First-principles data

MgGeSbAsO8 (Cm)
functional: r2SCAN+rVV10
excess enthalpy over a mechanical mixture of C2/m MgGeSb2O8 and C2/m MgGeAs2O8: 17.47 meV/atom